Simulation summary

compound & case & theory & remark & net magnetic moment (spin only) in charge state +1 [μ_B] & shortest interatomic distance from the H atom to a bonded neighbour, O, charge state +1 [angstrom] & IAO partial charge on H (charge state +1) [e] \\
\hline
interstitial H near the interface of SiO2 on Si0.75Ge0.25(001) strained to Si & 0.9 Å into the amorphous SiO2 from interface 2, bonded to 1 O at charge +1, bonded to 1 Si at charge -1 & HSE & one site in one model & 0.00 & 0.972 & 0.44 \\